Simulation summary

Crystal, Symmetry, System, Functional, Remark, Ga 2p core-level shift relative to the perfect crystal [eV]
indium gallium zinc oxide, P2/m, "nearest-neighbor Hf_In–O_i pair, Ga and Zn ordered in rows, charge +1, on the In site with 6 O at 2.17 to 2.23 Å and the O site with 1 Ga at 1.94 Å and 3 In at 2.21 to 2.23 Å, atom: Ga with 4 O at 1.84 to 1.87 Å, 5.3 Å from the defect", HSE06 ΔSCF on r2SCAN geometries, "such values missed their lab check, which had only other elements", 0.54